| compound | space group | system | measured | theory | result |
|---|---|---|---|---|---|
| Nd1 O8 Sc3 | Cm | - | - | SevenNet-0 (machine-learned potential) | B0 128 GPa |
| rhombohedral bismuth iodide | - | - | optical gap 1.81 eV (298 K, absorption edge, 200 um thick, optical transmission) | r²SCAN | theoretical E_gap 2.74 eV |
| Co1 Pt1 Ru1 Ta1 | Pmmm | Rh_Co defect, 1 in every 8 substituted | - | r²SCAN | density of states N(E) averaged over approximately EF ± 0.4 eV 0.634 states/eV per atom |
| Co2Ni2Cu3 | R3m | Fe substituting for Ni (site 1 of 2), 12.5% Fe | - | r²SCAN | unit-cell parameter a 2.488 Å; c lattice constant 43.14 Å; mean dopant-site bond length (CN = 12) 2.493 Å; ΔV_atom/V_atom 0.498 % |
| Au1 In1 Lu1 | P-62m | - | - | vdW-DF2 | density of states N(E) averaged over approximately EF ± 0.2 eV 0.321 states/eV per atom |
| GdTaO4 | P2/c | Mo substituting for Ta, 25% Mo | - | LDA+U | cell spin magnetic moment 29 μB; maximum atom-resolved spin moment 6.869 μB |
| Cd3SSeTe | P63mc | (10-10) surface, 11.3 Å film | - | HSE | ionization potential 5.70 eV |
| orthorhombic silicon(IV) sulfide | Ibam | Ru_Si defect, 1 in every 16 substituted | - | DFT-LDA | cell spin magnetic moment 2 μB; maximum atom-resolved spin moment 1.064 μB |
| ZrInSeS | R3m | Nb substituting for Zr, 1 in 7 | - | rev-vdW-DF2 | density of states N(E) averaged over approximately EF ± 0.4 eV 0.426 states/eV per atom |
| Cs1 K1 Se4 Tl2 | I422 | - | - | TASK | hole effective mass mh* harmonically averaged over directions 0.884 m_0 |
| Au4 Fe1 | - | film, in (101) orientation,, slab thickness ca. 8 Å, Miller indices {551} in the underlying cubic lattice, Hg substitution at the outermost Au positions | - | GGA-PBEsol | theoretical E_gap 0.00 eV |
| niobium(II) oxide | Pm-3m | Ag_Nb defect, 1 in every 12 substituted | - | r²SCAN | ΔE_sub 3.50 eV |
| MgRhSi2 | Cmcm | - | - | HSE12s | theoretical E_gap 0.00 eV |
| RhAsP | P21/c | - | - | PET-OMAD-S (machine-learned potential) | B0 149 GPa |
| Sr3Zn8Ga3 | P-1 | neutral Ga vacancy (5-fold site), 28-atom cell | - | optB88-vdW | density of states N(E) averaged over approximately EF ± 0.4 eV 0.417 states/eV per atom |
| Ru2 Ta1 Ti3 | P4/mmm | neutral Ru_Ti defect (8-fold site), supercell size: 24 atoms | - | GGA-PBEsol | density of states N(E) averaged over approximately EF ± 0.4 eV 0.875 states/eV per atom |